Q: What does RPBE give for the Co2Se3(100) surface (Pbcn) (slab: large)?
A: The RPBE-calculated oxygen adsorption energy ΔE_O* is 2.08 eV, the energy of adsorption of OOH (GGA-RPBE) is 4.05 eV and the O adsorption energy minus OOH adsorption energy (RPBE) is -1.97 eV.